La3BeVS7 in P63 by r2SCAN -> energy above hull 27 meV/atom, cohesive energy 5.42 eV/atom, density 4.33 g/cm³
orthorhombic CsPd<sub>2</sub>F<sub>5</sub> in Imma, #74 by r2SCAN -> electron mass (along c) 3.6 m_e, electron mass (along a) 5.5 m_e, electron mass (along b) 6.1 m_e
orthorhombic Br in Cmce, #64 by r2SCAN+rVV10 -> bulk modulus 15 GPa; vs observed: bulk modulus = 14.3 GPa (solid)
NaCu4As2 in R-3m by r2SCAN -> resistivity times mean free path along worst axis 514 ×10⁻¹⁶ Ω m²
hexagonal CaNi<sub>6</sub>Ge<sub>4</sub> in P-6m2, #187 by r2SCAN -> mean Bader basin volume (Ca) 12.2 Å³, mean Bader basin volume (Ni) 12.5 Å³, mean Bader basin volume (Ge) 15.3 Å³
monoclinic Ca<sub>3</sub>Mn<sub>3</sub>(AsO<sub>4</sub>)<sub>4</sub> in P2<sub>1</sub>/c, #14 by r2SCAN+U shifted to the HSE06 gap -> onset of direct absorption at 1 per μm 5.04 eV, calculated onset above band gap 1.21 eV, onset of direct absorption at 10 per μm 5.96 eV, direct absorption at 589 nm 0.00 per μm, efficiency of an ideal solar cell 0.5 μm thick by direct absorption 0.0 %
cubic Mg<sub>3</sub>Zr in Pm-3m, #221 by r2SCAN -> reflectance (450 nm) 43 %, reflectance (550 nm) 42 %, reflectance (633 nm) 48 %, reflectance (650 nm) 47 %
CoPd3As2 in Ibam by r2SCAN -> states at the Fermi level 0.38 per eV per atom